Computed values

At the hybrid DFT (HSE06) level, the H-Se pair (H_{i}–Se_{Si}) in silicon (ground-state configuration in each charge state) shows a ΔE^f (q = 0, hydrostatic, ΔV/V0 = -1.5%) of 73 meV and a ΔE^f (q = 0, hydrostatic, ΔV/V0 = +1.5%) of -76 meV.

According to hybrid DFT (HSE06), Ti on Si's site next to interstitial C in 4H-SiC in P63mc (in its lowest form at each charge) (remark: not checked against measurements) has a change in defect formation energy at -1.5% volumetric strain under hydrostatic deformation, charge state +2, Fermi level at the VBM of 316 meV, a change in defect formation energy at +1.5% volumetric strain under hydrostatic deformation, charge state +2, Fermi level at the VBM of -308 meV, a change in defect formation energy at -2% biaxial strain in the (001) plane for charge state +2, with the Fermi level at the VBM of 1217 meV, a change in defect formation energy at +2% biaxial strain in the (001) plane for charge state +2, with the Fermi level at the VBM of -924 meV, an E_form(ε = -1%) − E_form(ε = 0), uniaxial σ ∥ [100], q = +2, EF = EV, lowest-energy orientation of 311 meV and an E_form(ε = +1%) − E_form(ε = 0), uniaxial σ ∥ [100], q = +2, EF = EV, lowest-energy orientation of -173 meV.

At the hybrid DFT (HSE06) level, the Sn-S pair (Sn_{Si}–S_{O}) in α-quartz silica in P3221, #154 (ground-state configuration in each charge state) (remark: not checked against measurements) shows a ΔE^f (q = 0, hydrostatic, ΔV/V0 = -1.5%) of 123 meV, a ΔE^f (q = 0, hydrostatic, ΔV/V0 = +1.5%) of -117 meV, an E_form(ε_biax = -2%) − E_form(ε_biax = 0), (001) plane, q = 0 of 307 meV, an E_form(ε_biax = +2%) − E_form(ε_biax = 0), (001) plane, q = 0 of -286 meV, a change in defect formation energy at -1% strain under uniaxial stress along [100] for charge state 0, most favorable orientation of 30 meV and a change in defect formation energy at +1% strain under uniaxial stress along [100] for charge state 0, most favorable orientation of -108 meV.

According to hybrid DFT (HSE06), the Y-W pair (Y_{Hf}–W_{Hf}) in baddeleyite-type hafnium oxide (ground-state configuration in each charge state) (remark: the supercell may bias an open shell's anisotropy; not checked against measurements) has a ΔE^f (q = 0, hydrostatic, ΔV/V0 = -1.5%) of 37 meV, a ΔE^f (q = 0, hydrostatic, ΔV/V0 = +1.5%) of -39 meV, an E_form(ε_biax = -2%) − E_form(ε_biax = 0), (001) plane, q = 0 of 35 meV, an E_form(ε_biax = +2%) − E_form(ε_biax = 0), (001) plane, q = 0 of -73 meV, a change in defect formation energy at -1% strain under uniaxial stress along [100], charge state 0 of 13 meV and a change in defect formation energy at +1% strain under uniaxial stress along [100], charge state 0 of -15 meV.

According to hybrid DFT (HSE06), the Ta-Si pair (Ta_{Hf}–Si_{Hf}) in HZO in Pc, #7 (chemically ordered alloy, most stable configuration at every charge state) (remark: not checked against measurements) has a change in defect formation energy at -1.5% volumetric strain under hydrostatic deformation, charge state +1, Fermi level at the VBM of -56 meV, a change in defect formation energy at +1.5% volumetric strain under hydrostatic deformation, charge state +1, Fermi level at the VBM of 28 meV, a change in defect formation energy at +2% biaxial strain in the (001) plane for charge state +1, with the Fermi level at the VBM of -258 meV, a strain-induced shift in formation energy for charge state q = +1 with EF at the valence band maximum, uniaxial stress along [100], ε = -1% of 88 meV and a strain-induced shift in formation energy for charge state q = +1 with EF at the valence band maximum, uniaxial stress along [100], ε = +1% of -108 meV.

According to hybrid DFT (HSE06), the Ge-Ca pair (Ge_{Ga}–Ca_{Ga}) in gallium nitride (ground-state configuration in each charge state) (remark: not checked against measurements) has a change in defect formation energy at -1.5% volumetric strain under hydrostatic deformation, charge state +1, Fermi level at the VBM of 190 meV, a change in defect formation energy at +1.5% volumetric strain under hydrostatic deformation, charge state +1, Fermi level at the VBM of -187 meV, a change in defect formation energy at -2% biaxial strain in the (001) plane for charge state +1, with the Fermi level at the VBM of 460 meV, a change in defect formation energy at +2% biaxial strain in the (001) plane for charge state +1, with the Fermi level at the VBM of -358 meV, an E_form(ε = -1%) − E_form(ε = 0), uniaxial σ ∥ [100], q = +1, EF = EV, lowest-energy orientation of 110 meV and an E_form(ε = +1%) − E_form(ε = 0), uniaxial σ ∥ [100], q = +1, EF = EV, lowest-energy orientation of -52 meV.